Relaxed structures from a DFT study of the aqueous cleavage of the Si-Ge bond of Si(OH)3-GeH3 (a cluster model of SiGe) by water (helped by H3PO4); 3 further explicit waters

They can include metastable forms and fragments. Learned potentials proposed many of the starting structures.

The reactants' complex (1 Ge, 17 H, 11 O, 1 P and 1 Si atoms, singlet), relaxed in B3LYP-D4 in a continuum of water:
31
pbc="F F F"
O 1.277 -1.349 -0.024
Si 0.464 -1.286 1.394
O 1.046 -0.184 2.459
O -1.111 -0.822 1.086
Ge 0.591 -3.434 2.405
O -2.151 -1.934 -1.16
O -0.015 1.757 -3.827
P -0.348 0.984 -2.467
O -1.041 -0.341 -3.005
O 0.923 0.648 -1.727
O -1.34 1.858 -1.74
O 0.728 2.448 1.741
O -1.543 1.738 0.739
O 2.275 2.577 -0.408
H 1.139 -0.612 -0.686
H 0.968 0.783 2.263
H -1.548 -1.256 0.308
H -0.137 -3.45 3.764
H -0.07 -4.492 1.498
H 2.055 -3.859 2.642
H -1.881 -2.861 -1.266
H -3.12 -1.941 -1.221
H 0.701 1.358 -4.35
H -1.44 -0.934 -2.307
H 1.822 1.868 -0.935
H 1.367 2.579 0.981
H 0.836 3.2 2.343
H -1.464 0.747 0.925
H -0.699 2.139 1.144
H 3.174 2.248 -0.257
H -1.457 1.822 -0.312

The products' complex (1 Ge, 17 H, 11 O, 1 P and 1 Si atoms, singlet), relaxed in B3LYP-D4 in a continuum of water:
31
pbc="F F F"
O -0.646 0.533 2.114
Si -0.957 -1.007 1.656
O -1.343 -0.873 0.053
O -2.188 -1.587 2.554
Ge 0.788 -2.025 -2.763
O 2.606 0.719 -0.544
O -1.088 1.21 -1.577
P -0.406 2.522 -1.019
O -1.495 3.387 -0.298
O 0.556 2.057 0.147
O 0.242 3.276 -2.112
O 0.238 -2.065 1.916
O 2.691 -1.635 0.881
O -2.723 2.377 1.745
H -0.125 1.1 1.498
H -1.205 0.453 -0.934
H -3.04 -1.124 2.539
H 1.31 -2.535 -1.411
H 1.265 -2.966 -3.884
H -0.751 -1.998 -2.74
H 2.5 0.449 -1.471
H 2.65 -0.127 -0.035
H -1.404 -1.671 -0.497
H -3.53 1.902 1.494
H 1.323 -0.607 -3.027
H 1.387 1.512 -0.147
H 1.141 -1.908 1.537
H -1.999 2.969 0.485
H 3.398 -1.664 1.546
H -2.093 1.681 2.035
H 2.898 -2.351 0.258

The reactants' complex (1 Ge, 17 H, 11 O, 1 P and 1 Si atoms, singlet), relaxed in B3LYP-D4 in a continuum of water:
31
pbc="F F F"
O 1.319 -1.361 0.041
Si 0.448 -1.325 1.431
O 0.97 -0.214 2.514
O -1.126 -0.926 1.081
Ge 0.639 -3.468 2.445
O -2.15 -1.924 -1.25
O 0.172 1.683 -3.802
P -0.246 0.933 -2.473
O -0.941 -0.375 -2.998
O 0.983 0.677 -1.669
O -1.307 1.819 -1.773
O 0.821 2.408 1.823
O -1.563 1.749 0.693
O 2.367 2.626 -0.36
H 1.199 -0.622 -0.612
H 0.934 0.754 2.297
H -1.528 -1.332 0.274
H -0.129 -3.52 3.782
H 0.054 -4.56 1.524
H 2.111 -3.833 2.731
H -1.917 -2.856 -1.394
H -3.119 -1.889 -1.313
H -0.553 1.91 -4.41
H -1.411 -0.952 -2.318
H 1.913 1.924 -0.887
H 1.459 2.562 1.073
H 0.982 3.106 2.475
H -1.511 0.784 0.904
H -0.752 2.124 1.12
H 3.275 2.307 -0.242
H -1.392 1.792 -0.705

An intermediate (1 Ge, 17 H, 11 O, 1 P and 1 Si atoms, singlet), relaxed in B3LYP-D4 in a continuum of water:
31
pbc="F F F"
O -2.204 0.544 1.206
Si -1.801 0.262 -0.407
O -0.357 1.059 -0.835
O -2.887 1.438 -1.015
Ge -2.629 -1.629 -1.621
O 2.068 -0.032 -1.601
O -0.537 1.499 3.026
P 0.961 1.565 2.551
O 1.311 0.056 2.246
O 1.015 2.314 1.158
O 1.816 2.246 3.541
O -0.537 -1.116 0.473
O 1.139 -2.533 -1.046
O 3.341 -0.363 0.77
H -2.966 1.139 1.29
H -0.535 1.824 -1.407
H -3.193 1.317 -1.925
H -3.573 -1.177 -2.757
H -3.442 -2.54 -0.676
H -1.52 -2.497 -2.251
H 1.208 0.404 -1.396
H 2.417 0.403 -2.394
H -1.183 1.097 2.366
H 2.168 -0.1 1.686
H 0.546 1.853 0.409
H 0.048 -1.668 -0.126
H 0.065 -0.782 1.176
H 1.578 -1.745 -1.441
H 0.655 -2.95 -1.775
H 4.04 0.294 0.914
H 2.988 -0.184 -0.139

An intermediate (1 Ge, 17 H, 11 O, 1 P and 1 Si atoms, singlet), relaxed in B3LYP-D4 in a continuum of water:
31
pbc="F F F"
O 0.154 1.384 0.924
Si -1.404 1.33 0.429
O -2.316 1.649 1.742
O -1.76 -0.114 -0.266
Ge 0.663 -0.248 3.668
O -0.976 -0.58 -2.74
O 2.021 0.622 -0.722
P 2.174 -0.897 -1.065
O 3.708 -1.097 -1.371
O 1.898 -1.731 0.227
O 1.401 -1.336 -2.259
O -1.643 2.394 -0.795
O -0.97 1.867 -3.442
O -0.56 -2.173 0.966
H 0.371 0.954 1.834
H -3.281 1.582 1.685
H -1.416 -0.924 0.201
H -0.198 -1.607 3.556
H 2.014 -0.991 4.073
H 0.196 0.062 5.16
H -0.008 -0.892 -2.58
H -1.361 -0.45 -1.818
H 1.299 0.901 -0.067
H 4.322 -0.811 -0.672
H 0.932 -1.92 0.475
H -1.652 3.343 -0.593
H -1.172 2.205 -2.54
H -0.087 2.209 -3.656
H -0.93 0.376 -3.13
H -0.888 -3.078 0.834
H -0.529 -2.03 1.939

An intermediate (1 Ge, 17 H, 11 O, 1 P and 1 Si atoms, singlet), relaxed in B3LYP-D4 in a continuum of water:
31
pbc="F F F"
O 2.075 -2.634 -0.143
Si 1.357 -1.158 -0.514
O 1.405 0.183 0.569
O 0.436 -0.967 -1.954
Ge 3.499 -0.51 -1.62
O -3.456 -0.275 -0.434
O -1.688 1.992 2.165
P -1.363 0.577 2.799
O 0.208 0.452 2.913
O -2.018 0.464 4.118
O -1.81 -0.504 1.758
O -0.372 2.207 -0.148
O -0.164 -1.61 0.305
O -1.57 0.659 -1.859
H 1.53 -3.23 0.396
H 2.254 0.65 0.593
H 0.94 -0.773 -2.759
H 3.947 -1.475 -2.759
H 4.728 -0.476 -0.661
H 3.533 0.894 -2.301
H -0.837 -0.05 -1.936
H -4.197 0.346 -0.356
H -1.244 2.161 1.284
H 0.695 0.34 2.039
H -3.033 -0.303 0.456
H 0.365 1.588 0.073
H 0.038 3.05 -0.401
H -1.058 -0.955 1.133
H -0.676 -2.282 -0.168
H -1.161 1.375 -1.271
H -2.362 0.265 -1.317
